DFT results

orthorhombic CaNbO3, (001) surface, 8.2 Å film by HSE06 → DOS within ~0.2 eV of EF 0.287 states/eV per atom
Mg8YZn4 in I4/mmm, point defect Cu_Mg (14-fold site), 1 in 32 by PET-OMAD-S (machine-learned potential) → ΔE_sub 0.33 eV
La3ZnN in R-3c, (11-20) surface, 14.1 Å film by r2SCAN → DOS within ~0.2 eV of EF 0.730 states/eV per atom
BaTeS3 in Pnma, point defect Cs_Ba, 1 in 8 by LDA (remark: doubtful: it includes the strain energy of another functional's geometry) → ΔE_sub 3.24 eV
AgInGeSe4 in I-4, neutral point defect V_In, 35-atom cell by TPSSh (remark: doubtful) → calculated max. energy gap near EF 0.895 eV; vs experiment: undoped AgInGeSe4 (tetragonal): band gap = 1.58 eV
Co7Pd3 in P-6m2 by MACE-MPA-0 (machine-learned potential) → isotropic shear modulus μ (Hill approximation) 83.08 GPa, VRH Young's modulus 217.0 GPa, elastic tensor component C11 314.6 GPa, elastic tensor component C12 147.3 GPa, elastic tensor component C13 101.8 GPa, elastic tensor component C33 346.8 GPa
BeOsSi in I4mm by TPSS → CBM effective mass 0.52 m_e
In4BiTe3 in I4/mmm by MS-PBEl → DOS within ~0.4 eV of EF 0.361 states/eV per atom
MgRhSi2 in Cmcm, (010) surface, 17.9 Å film by HSE06 → DOS within ~0.2 eV of EF 0.193 states/eV per atom
Sn3Bi6Sb2As in C2/m by optPBE-vdW → formation energy from the elements 0.08 eV atom⁻¹
Ta4PtNi in P4/mcc, (101) surface, 7.8 Å film by r2SCAN+rVV10 → surface formation energy 3.08 J m-2
Ru3Rh2CoAl6 in Immm, neutral Co-on-Ru antisite (site 2 of 2), 24-atom cell, from the pure elements by r2SCAN+rVV10 → energy of formation 0.46 eV